{"formula": "Zr2BSe", "sg": "R-3m", "xc": "DFT-r2SCAN", "modulus of rigidity (G) [GPa]": 94, "Young's modulus (Y) [GPa]": 229}
{"formula": "calcium lutetium tantalum nitride Ca2Lu2TaN5", "sg": "C2", "xc": "DFT-r2SCAN", "modulus of rigidity (G) [GPa]": 112, "Young's modulus (Y) [GPa]": 266}
{"formula": "PSe", "sg": "P21/c", "xc": "r²SCAN+rVV10", "modulus of rigidity (G) [GPa]": 8, "Young's modulus (Y) [GPa]": 19}
{"formula": "lanthanum aluminum nitride LaAlN2", "sg": "I-42d", "xc": "DFT-r2SCAN", "modulus of rigidity (G) [GPa]": 59.9, "Young's modulus (Y) [GPa]": 157}
{"formula": "thorium copper silicide ThCuSi", "sg": "P63/mmc", "xc": "DFT-r2SCAN", "modulus of rigidity (G) [GPa]": 66, "Young's modulus (Y) [GPa]": 168}
{"formula": "lithium vanadium oxide LiVO2", "sg": "C2/m", "xc": "r²SCAN+U", "modulus of rigidity (G) [GPa]": 82, "Young's modulus (Y) [GPa]": 203}
{"formula": "Y4Sb3Te5", "sg": "Pmm2", "xc": "r²SCAN+rVV10", "modulus of rigidity (G) [GPa]": 37, "Young's modulus (Y) [GPa]": 94}
{"formula": "magnesium iridium oxide Mg3IrO6", "sg": "R-3", "xc": "DFT-r2SCAN", "modulus of rigidity (G) [GPa]": 70, "Young's modulus (Y) [GPa]": 180}
{"formula": "beryllium manganese sulfide Be3MnS4", "sg": "I-42m", "xc": "DFT-r2SCAN", "modulus of rigidity (G) [GPa]": 46, "Young's modulus (Y) [GPa]": 118}
{"formula": "magnesium mercury sulfide Mg3HgS4", "sg": "P-4m2", "xc": "DFT-r2SCAN", "modulus of rigidity (G) [GPa]": 19, "Young's modulus (Y) [GPa]": 51}
{"formula": "magnesium beryllium sulfide MgBe2S3", "sg": "R3m", "xc": "r²SCAN+rVV10", "modulus of rigidity (G) [GPa]": 25, "Young's modulus (Y) [GPa]": 69}
{"formula": "CaDy2Ta2WN6", "sg": "Pnma", "xc": "DFT-r2SCAN", "modulus of rigidity (G) [GPa]": 145, "Young's modulus (Y) [GPa]": 356}
{"formula": "rubidium palladium antimonide RbPd5Sb3", "sg": "Cmcm", "xc": "DFT-r2SCAN", "modulus of rigidity (G) [GPa]": 28, "Young's modulus (Y) [GPa]": 76}
{"formula": "lithium copper arsenide Li2CuAs", "sg": "P63/mmc", "xc": "DFT-r2SCAN", "modulus of rigidity (G) [GPa]": 42, "Young's modulus (Y) [GPa]": 100}
{"formula": "rock-salt ScSb", "sg": "Fm-3m", "xc": "r²SCAN+rVV10", "modulus of rigidity (G) [GPa]": 42, "Young's modulus (Y) [GPa]": 106}
{"formula": "potassium lithium telluride K8LiTe", "sg": "R3m", "xc": "DFT-r2SCAN", "modulus of rigidity (G) [GPa]": 2, "Young's modulus (Y) [GPa]": 6}
{"formula": "NH4Ga4F12", "sg": "I-43m", "xc": "DFT-r2SCAN", "modulus of rigidity (G) [GPa]": 51, "Young's modulus (Y) [GPa]": 131}
{"formula": "copper mercury oxide Cu2HgO4", "sg": "I41/a", "xc": "r²SCAN+U", "modulus of rigidity (G) [GPa]": 43, "Young's modulus (Y) [GPa]": 118}
{"formula": "hafnium zirconium aluminum carbide Hf4ZrAl3C7", "sg": "P63/mmc", "xc": "DFT-r2SCAN", "modulus of rigidity (G) [GPa]": 177, "Young's modulus (Y) [GPa]": 419}
{"formula": "Ca2Ge3Cl2F12", "sg": "P1", "xc": "r²SCAN+rVV10", "modulus of rigidity (G) [GPa]": 13, "Young's modulus (Y) [GPa]": 33}
{"formula": "barium holmium platinum oxide BaHo2PtO5", "sg": "Pnma", "xc": "DFT-r2SCAN", "modulus of rigidity (G) [GPa]": 57.6, "Young's modulus (Y) [GPa]": 149}
{"formula": "Hg3In6P5S4", "sg": "I-4m2", "xc": "DFT-PBEsol", "modulus of rigidity (G) [GPa]": 19, "Young's modulus (Y) [GPa]": 50}
{"formula": "indium gallium selenide InGaSe2", "sg": "R3m", "xc": "r²SCAN+rVV10", "modulus of rigidity (G) [GPa]": 18, "Young's modulus (Y) [GPa]": 45}
{"formula": "Sr9Cd4Bi8Te", "sg": "Pbam", "xc": "r²SCAN+rVV10", "modulus of rigidity (G) [GPa]": 21, "Young's modulus (Y) [GPa]": 53}